formula & method & in-plane lattice constant [Å] \\
\hline
free-standing pristine monolayer 1H-MoSe2 & r²SCAN+rVV10 & 3.308 \\
free-standing pristine monolayer 1H-WS2 & r²SCAN+rVV10 & 3.175 \\